DFT results

Formula, Symmetry, Case, Theory, Remark, Result
amorphous oxide with a metal composition of In:Ga:Zn = 3:1:2, -, "In atom (bonded to 5 O at 2.06 to 2.26 Å), melt-quench model no. 6, without defects", HSE06 on r2SCAN geometries, "such values missed their lab check, which had only other elements; a learned potential made the glass", ¹¹⁵In quadrupolar coupling constant C_Q -350 MHz
Al8Mo3, C2/m, "Cl on Al's site, the 4i Al site whose nearest neighbor is Mo at 2.55 Å, cell with β = 101°", PBEsol + defect scattering theory, "not checked against measurements; only the initial slope, as a whole at.% may add far less; may not be converged with the cell's size", Tr(Δρ_0)/(3c) (c → 0) 543 μΩ cm per at.%